| Compound | Symmetry | System | Theory | Remark | E_surf [J/m^2] |
|---|---|---|---|---|---|
| Ti2TaMo3 | Cmmm | (010) surface, 6.9 Å film | EAM (force field) | - | 1.88 |
| In3Ga2P3As2 (010) surface | Imm2, No. 44 | 4.1 Å slab | DFT (PBEsol) | - | 0.55 |
| ZrTiSi2 | P21/m | (100) surface, 5.1 Å film | PET-OMAD-S (machine-learned potential) | - | 1.93 |
| marcasite FeTe2 (010) surface | Pnnm, No. 58 | 9.4 Å slab | DFT (PBE) | doubtful | 0.85 |
| RhNiAl2 | P4/mmm | (110) surface, 6.2 Å film | DFT (r2SCAN) | - | 1.82 |
| TiIrSi | Pnma | (010) surface, 3.8 Å film | DFT (LDA) | doubtful: it includes the strain energy of another functional's geometry | 2.82 |
| In4Te3 | R-3m | (10-11) surface, 7.4 Å film | DFT (r2SCAN) | doubtful: it includes the strain energy of another functional's geometry | 0.32 |
| IrNiGe2 (100) surface | Pmn2_1, No. 31 | 7.3 Å slab | revPBE | doubtful: it includes the strain energy of another functional's geometry | 1.58 |